When a substrate-free layer, 3.96 nm thick, parallel to the (0001) plane of hexagonal cobalt metal (Co) in P6<sub>3</sub>/mmc (20 atomic layers) is calculated with RPBE on rescaled PBEsol geometries (remark: not checked against measurements), the per-atom excess energy E<sub>exc</sub> vs. bulk (0 K) is 0.064 eV/atom and the energy relative to bulk, normalised to the nominal surface area (T = 0 K) is 1.87 J/m².
When a freestanding [010]-oriented nanowire, 1.36 nm in diameter, of orthorhombic titanium monosilicide (TiSi) in Pnma (36 atoms per repeat, as Ti18Si18) is calculated with PBEsol on rescaled r2SCAN geometries (remark: not checked against measurements), the per-atom excess energy E<sub>exc</sub> vs. bulk (0 K) is 0.667 eV/atom and the energy relative to bulk, normalised to the nominal surface area (T = 0 K) is 2.50 J/m².
We ran r²SCAN on a free-standing 2 nm thick (0001) film of Cu2Al3 in P-3m1 (20 atomic layers, both faces Al-terminated and cut 0.95 Å above the next Cu layer) (remark: not checked against measurements; magnetic here, unlike the bulk, perhaps spuriously) and found that its per-atom excess energy E<sub>exc</sub> vs. bulk (0 K) is 0.122 eV/atom and its energy relative to bulk, normalised to the nominal surface area (T = 0 K) is 1.34 J/m².
We ran r²SCAN on a free-standing 0.78 nm diameter [10-10] nanowire of Ti in P63/mmc (14 atoms per repeat) (remark: not checked against measurements; partly reconstructed from the ideal cut; magnetic here, unlike the bulk, perhaps spuriously) and found that its per-atom excess energy E<sub>exc</sub> vs. bulk (0 K) is 1.128 eV/atom and its energy relative to bulk, normalised to the nominal surface area (T = 0 K) is 2.03 J/m².
When a freestanding [100]-oriented nanowire, 1.65 nm in diameter, of tetragonal niobium monoarsenide (NbAs) in I4<sub>1</sub>md (42 atoms per repeat, as Nb21As21) is calculated with r²SCAN (remark: not checked against measurements; partly reconstructed from the ideal cut; magnetic here, unlike the bulk, perhaps spuriously), the per-atom excess energy E<sub>exc</sub> vs. bulk (0 K) is 0.523 eV/atom and the energy relative to bulk, normalised to the nominal surface area (T = 0 K) is 1.95 J/m².
We ran r²SCAN on a substrate-free layer, 0.79 nm thick, parallel to the (001) plane of tetragonal ditungsten nitride (W<sub>2</sub>N) in I4<sub>1</sub>/amd (12 atomic layers, both faces W-terminated and cut 0.14 Å above the next N layer) (remark: not checked against measurements) and found that its per-atom excess energy E<sub>exc</sub> vs. bulk (0 K) is 0.409 eV/atom and its energy relative to bulk, normalised to the nominal surface area (T = 0 K) is 2.13 J/m².
When a free-standing 0.47 nm thick (01-11) film of Ta2N in P-3m1 (6 atomic layers, both faces Ta-terminated and cut 0.18 Å above the next N layer) is calculated with PBEsol on rescaled r2SCAN geometries (remark: not checked against measurements), the per-atom excess energy E<sub>exc</sub> vs. bulk (0 K) is 0.768 eV/atom and the energy relative to bulk, normalised to the nominal surface area (T = 0 K) is 2.17 J/m².
We ran RPBE on rescaled r2SCAN geometries on a substrate-free layer, 2.95 nm thick, parallel to the (110) plane of tetragonal titanium monoaluminide (TiAl) in P4/mmm (indices of the four-atom cell, 21 atomic layers, both faces Al-terminated) (remark: not checked against measurements) and found that its per-atom excess energy E<sub>exc</sub> vs. bulk (0 K, extra atoms vs. Al metal) is 0.080 eV/atom and its E<sub>excess</sub>/A<sub>nominal</sub> at 0 K (surplus atoms vs. metallic Al) is 1.15 J/m².